Simulation summary

compound & space group & theory & result \\
\hline
Li4BiScO6 & #5 & r²SCAN shifted to the HSE06 gap & refractive index n (λ → ∞) 1.97; electronic dielectric constant 3.89; refractive index at a wavelength of 589 nm 2.03; zero-frequency electronic birefringence Δn(0) 0.071; birefringence (λ = 589 nm) 0.080; Abbe number Vd 22 \\
Y4TiSi2O9F6 & Cmcm & r²SCAN shifted to the HSE06 gap & refractive index n (λ → ∞) 1.73; electronic dielectric constant 2.99; refractive index at a wavelength of 589 nm 1.75; zero-frequency electronic birefringence Δn(0) 0.019; birefringence (λ = 589 nm) 0.022; Abbe number Vd 45 \\
Li2SrPbSb2 & #164 & r²SCAN shifted to the HSE06 gap + SOC & refractive index n (λ → ∞) 4.88; electronic dielectric constant 23.8; refractive index at a wavelength of 589 nm 4.48; zero-frequency electronic birefringence Δn(0) 0.605; birefringence (λ = 589 nm) 0.190; absorption threshold for vertical transitions at α = 1 μm⁻¹ 0.53 eV \\
ordered Sb2Se0.75S2.25 & #2 & r²SCAN+rVV10 shifted to the HSE06 gap & refractive index n (λ → ∞) 3.50; electronic dielectric constant 12.2; refractive index at a wavelength of 589 nm 4.37; zero-frequency electronic birefringence Δn(0) 0.538; birefringence (λ = 589 nm) 1.162; absorption threshold for vertical transitions at α = 1 μm⁻¹ 1.83 eV \\
K2TlMnCl8 & #2 & r²SCAN+U+rVV10 shifted to the HSE06 gap & refractive index n (λ → ∞) 1.82; electronic dielectric constant 3.33; refractive index at a wavelength of 589 nm 1.94; zero-frequency electronic birefringence Δn(0) 0.179; birefringence (λ = 589 nm) 0.228; absorption threshold for vertical transitions at α = 1 μm⁻¹ 2.24 eV \\
GaPTeS3 & #1 & r²SCAN+rVV10 shifted to the HSE06 gap & refractive index n (λ → ∞) 2.54; electronic dielectric constant 6.48; refractive index at a wavelength of 589 nm 2.74; zero-frequency electronic birefringence Δn(0) 0.174; birefringence (λ = 589 nm) 0.225; absorption threshold for vertical transitions at α = 1 μm⁻¹ 2.84 eV \\
fergusonite TmNbO4 & - & r²SCAN shifted to the HSE06 gap & refractive index n (λ → ∞) 2.10; electronic dielectric constant 4.43; refractive index at a wavelength of 589 nm 2.15; zero-frequency electronic birefringence Δn(0) 0.116; birefringence (λ = 589 nm) 0.126; Abbe number Vd 37 \\
Rb4Ni3F10 & I4/mmm & r²SCAN+U shifted to the HSE06 gap & refractive index n (λ → ∞) 1.53; electronic dielectric constant 2.34; refractive index at a wavelength of 589 nm 1.54; zero-frequency electronic birefringence Δn(0) 0.001; birefringence (λ = 589 nm) 0.001; Abbe number Vd 73 \\
CdUF6 & #225 & r²SCAN+U shifted to the HSE06 gap & refractive index n (λ → ∞) 1.43; electronic dielectric constant 2.03; refractive index at a wavelength of 589 nm 1.44; Abbe number Vd 61; absorption threshold for vertical transitions at α = 1 μm⁻¹ 6.07 eV; calculated absorption edge offset above Eg 2.55 eV \\
SOCl2 & P21/c & r²SCAN+rVV10 shifted to the HSE06 gap & refractive index n (λ → ∞) 1.85; electronic dielectric constant 3.42; refractive index at a wavelength of 589 nm 1.90; zero-frequency electronic birefringence Δn(0) 0.265; birefringence (λ = 589 nm) 0.295; Abbe number Vd 24 \\
Ag(HF2)2 & #70 & r²SCAN+rVV10 shifted to the HSE06 gap & refractive index n (λ → ∞) 1.66; electronic dielectric constant 2.76; refractive index at a wavelength of 589 nm 1.75; zero-frequency electronic birefringence Δn(0) 0.477; birefringence (λ = 589 nm) 0.644; absorption threshold for vertical transitions at α = 1 μm⁻¹ 3.17 eV \\
Na2AsTe2 & #19 & r²SCAN+rVV10 shifted to the HSE06 gap & refractive index n (λ → ∞) 2.75; electronic dielectric constant 7.59; refractive index at a wavelength of 589 nm 3.30; zero-frequency electronic birefringence Δn(0) 0.201; birefringence (λ = 589 nm) 0.515; absorption threshold for vertical transitions at α = 1 μm⁻¹ 1.76 eV \\
CaCd2NpO6 & #146 & r²SCAN shifted to the HSE06 gap & refractive index n (λ → ∞) 2.03; electronic dielectric constant 4.13; refractive index at a wavelength of 589 nm 2.08; zero-frequency electronic birefringence Δn(0) 0.032; birefringence (λ = 589 nm) 0.035; Abbe number Vd 28 \\
BiAlSe3 & #40 & r²SCAN shifted to the HSE06 gap + SOC & refractive index n (λ → ∞) 3.00; electronic dielectric constant 9.02; refractive index at a wavelength of 589 nm 3.89; zero-frequency electronic birefringence Δn(0) 0.084; birefringence (λ = 589 nm) 0.216; absorption threshold for vertical transitions at α = 1 μm⁻¹ 1.88 eV \\
Rb2YBiSe4 & #10 & r²SCAN shifted to the HSE06 gap + SOC & refractive index n (λ → ∞) 2.65; electronic dielectric constant 7.01; refractive index at a wavelength of 589 nm 3.19; zero-frequency electronic birefringence Δn(0) 0.256; birefringence (λ = 589 nm) 0.608; absorption threshold for vertical transitions at α = 1 μm⁻¹ 2.08 eV \\
Na3YU2Te6 & #12 & r²SCAN+rVV10 shifted to the HSE06 gap & refractive index n (λ → ∞) 2.75; electronic dielectric constant 7.57; refractive index at a wavelength of 589 nm 2.58; zero-frequency electronic birefringence Δn(0) 0.453; birefringence (λ = 589 nm) 0.057; absorption threshold for vertical transitions at α = 1 μm⁻¹ 1.26 eV \\
Ag8SnTe6 & #31 & r²SCAN+rVV10 shifted to the HSE06 gap & refractive index n (λ → ∞) 3.31; electronic dielectric constant 10.9; refractive index at a wavelength of 589 nm 4.13; zero-frequency electronic birefringence Δn(0) 0.051; birefringence (λ = 589 nm) 0.438; absorption threshold for vertical transitions at α = 1 μm⁻¹ 1.26 eV \\
Cs2CoRhS4 & #70 & r²SCAN+rVV10 shifted to the HSE06 gap & refractive index n (λ → ∞) 2.90; electronic dielectric constant 8.43; refractive index at a wavelength of 589 nm 2.33; zero-frequency electronic birefringence Δn(0) 1.189; birefringence (λ = 589 nm) 0.794; absorption threshold for vertical transitions at α = 1 μm⁻¹ 1.18 eV \\
Rb5KBi2 & P-6m2 & r²SCAN+rVV10 shifted to the HSE06 gap & refractive index n (λ → ∞) 2.82; electronic dielectric constant 7.94; refractive index at a wavelength of 589 nm 2.30; zero-frequency electronic birefringence Δn(0) 0.237; birefringence (λ = 589 nm) 0.290; absorption threshold for vertical transitions at α = 1 μm⁻¹ 0.58 eV \\
C2H7ClN4O4S & #2 & r²SCAN+rVV10 shifted to the HSE06 gap & refractive index n (λ → ∞) 1.71; electronic dielectric constant 2.93; refractive index at a wavelength of 589 nm 1.74; zero-frequency electronic birefringence Δn(0) 0.277; birefringence (λ = 589 nm) 0.310; Abbe number Vd 31 \\
BiNF3 & #15 & r²SCAN shifted to the HSE06 gap & refractive index n (λ → ∞) 1.64; electronic dielectric constant 2.67; refractive index at a wavelength of 589 nm 1.66; zero-frequency electronic birefringence Δn(0) 0.093; birefringence (λ = 589 nm) 0.097; Abbe number Vd 44 \\
NaScCr2O8·2H2O & C2/c & r²SCAN shifted to the HSE06 gap & refractive index n (λ → ∞) 1.97; electronic dielectric constant 3.88; refractive index at a wavelength of 589 nm 2.05; zero-frequency electronic birefringence Δn(0) 0.105; birefringence (λ = 589 nm) 0.114; Abbe number Vd 17 \\
Na2Ni2NpSe4 & #2 & r²SCAN shifted to the HSE06 gap & refractive index n (λ → ∞) 2.93; electronic dielectric constant 8.59; refractive index at a wavelength of 589 nm 2.37; zero-frequency electronic birefringence Δn(0) 0.776; birefringence (λ = 589 nm) 0.460; absorption threshold for vertical transitions at α = 1 μm⁻¹ 1.54 eV \\
CsLi2SeBr & #107 & r²SCAN+rVV10 shifted to the HSE06 gap & refractive index n (λ → ∞) 1.88; electronic dielectric constant 3.54; refractive index at a wavelength of 589 nm 1.94; zero-frequency electronic birefringence Δn(0) 0.006; birefringence (λ = 589 nm) 0.010; Abbe number Vd 23 \\
Zn4CoO5 & #156 & r²SCAN+U shifted to the HSE06 gap & refractive index n (λ → ∞) 1.98; electronic dielectric constant 3.92; refractive index at a wavelength of 589 nm 2.12; zero-frequency electronic birefringence Δn(0) 0.002; birefringence (λ = 589 nm) 0.021; absorption threshold for vertical transitions at α = 1 μm⁻¹ 2.31 eV \\
monoclinic AgO & - & r²SCAN shifted to the HSE06 gap & refractive index n (λ → ∞) 3.82; electronic dielectric constant 14.6; refractive index at a wavelength of 589 nm 3.68; zero-frequency electronic birefringence Δn(0) 1.513; birefringence (λ = 589 nm) 0.240; absorption threshold for vertical transitions at α = 1 μm⁻¹ 1.09 eV \\
BaCaAl4O8 & #162 & r²SCAN shifted to the HSE06 gap & refractive index n (λ → ∞) 1.70; electronic dielectric constant 2.88; refractive index at a wavelength of 589 nm 1.71; zero-frequency electronic birefringence Δn(0) 0.007; birefringence (λ = 589 nm) 0.008; Abbe number Vd 59 \\
Na2CaNiF6 & #14 & r²SCAN+U shifted to the HSE06 gap & refractive index n (λ → ∞) 1.43; electronic dielectric constant 2.04; refractive index at a wavelength of 589 nm 1.44; zero-frequency electronic birefringence Δn(0) 0.003; birefringence (λ = 589 nm) 0.003; Abbe number Vd 86 \\
CePuO4 & #166 & r²SCAN shifted to the HSE06 gap & refractive index n (λ → ∞) 2.39; electronic dielectric constant 5.72; refractive index at a wavelength of 589 nm 2.55; zero-frequency electronic birefringence Δn(0) 0.005; birefringence (λ = 589 nm) 0.039; absorption threshold for vertical transitions at α = 1 μm⁻¹ 2.94 eV \\
Rb3Ca2Cl7 & #139 & r²SCAN+rVV10 shifted to the HSE06 gap & refractive index n (λ → ∞) 1.60; electronic dielectric constant 2.56; refractive index at a wavelength of 589 nm 1.62; zero-frequency electronic birefringence Δn(0) 0.004; birefringence (λ = 589 nm) 0.004; Abbe number Vd 47 \\
BaSn2O3 & #29 & r²SCAN+rVV10 shifted to the HSE06 gap & refractive index n (λ → ∞) 2.48; electronic dielectric constant 6.13; refractive index at a wavelength of 589 nm 3.07; zero-frequency electronic birefringence Δn(0) 0.259; birefringence (λ = 589 nm) 0.986; absorption threshold for vertical transitions at α = 1 μm⁻¹ 1.99 eV \\
Ga2AlSb3 & I-4m2 & r²SCAN+rVV10 shifted to the HSE06 gap & refractive index n (λ → ∞) 3.49; electronic dielectric constant 12.2; refractive index at a wavelength of 589 nm 4.54; zero-frequency electronic birefringence Δn(0) 0.000; birefringence (λ = 589 nm) 0.007; absorption threshold for vertical transitions at α = 1 μm⁻¹ 1.25 eV \\